First-principles data

With HSE, we obtain for monoclinic (P21/c) ZrO2 with uncompensated vacancies on 3.12% of the O sites (stress-free, Zr32O62 cell) (remark: not checked against measurements) a calculated bandgap energy (counting any defect levels) of 1.6 eV.
With PBEsol ΔSCF on r2SCAN+rVV10 geometries, we obtain for a surface Zr atom (bonded to 6 O, and to Cl of the adsorbate; 1.4 Å below the adsorbate-free surface's top heavy atom; one of 2 alike) beside reacted AlCl3 (split into AlCl2 (on O and Zr) and Cl (on Zr)) on bare, unpassivated (-111) surface of the monoclinic polymorph of ZrO2 (adsorbed at an areal density of 0.75/nm²) (remark: its lab check passed, but had no case like this; other products may be lower; less sure for a transition metal in a compound) a Zr 3d5/2 CLS relative to the substrate component of -0.01 eV.
With B3LYP-D4/C-PCM, we obtain for Si-O scission by HF2⁻(aq) in Si(OH)3-OZr(OH)3 (Zr silicate cluster) (3 additional explicit H₂O, etchant at 1 mol L⁻¹, associative reaction path) (remark: this method missed its lab check; the metal has fewer neighbors than in many solids, so may react far more easily than its film; the metal may hold too few waters; forms with a further bridge, which can be much lower, were left out) a Gibbs free energy increase at 25 °C between the two points that define the ωB97M-V barrier of 70.8 kJ/mol.
Calculations on the complex formed by Cl in an interstitial position and a substitutional Sb atom in diamond cubic Si (spin state with total moment 0 μB for defect charge +2 and 1 μB for defect charge +1) with HSE (remark: one charge is never the lowest (negative U); the pair isn't bound at some charges; such energies were too low in their lab check) yield a vertical defect-to-conduction-band transition energy, initial charge +1 of 0.74 eV and a vertical optical emission energy, defect to valence band, charge +1 before capture of 0.40 eV.
Calculations on single Au atom on suspended pristine single-layer h-BN, 2% biaxial tension applied with rev-vdW-DF2 on r2SCAN+rVV10 geometries (remark: not checked against measurements) yield a cross-layer diffusion barrier starting at the landing site of 7.95 eV.
Calculations on the initial uptake of bis(ethylcyclopentadienyl)ruthenium with no inhibitor on Ru(0001), with a quarter layer of O in hcp hollows (2×2) versus methylated amorphous SiO2 (a model of SiOCH), with 2.8 Si-CH3 and 1.4 OH per nm² (precursor pressure at the surface 10 Pa) with transition-state theory on r2SCAN+rVV10 (no better than guessing on published processes) (remark: this method missed its lab check on sticking probabilities; first steps on ideal surfaces, not a film's selectivity; one patch of a glass that a learned potential made; the slab may have a lower form; this approach missed its lab check on selectivity; uptake on O-covered Ru may be too high; uptake on SiOCH may be too high) yield a log10 of the uptake rate on O-covered Ru over that on SiOCH (250 °C) of 18.6 and a log10 of the uptake rate on O-covered Ru over that on SiOCH (350 °C) of 15.6.
Calculations on HfCl4 adsorbed on a full inhibitor layer of C6H6 (bound by C6H6 → C6H5* + ½ H2; 2.7 per nm²), less one molecule per cell, on bare tungsten(110) (1.48 nm² surface unit cell) with r2SCAN+rVV10 (remark: not checked against measurements) yield an energy change on adsorption of the intact molecule (negative if bound) of -2.81 eV.
With ωB97M-V//ωB97X-D3(BJ), we obtain for gaseous HfCpCl2 (name: dichloro(cyclopentadienyl)hafnium) (remark: not checked against measurements; a ground state's spin is unsure) an adiabatic electron affinity of 0.72 eV and an anion vertical electron detachment energy (VEDE) of 0.86 eV.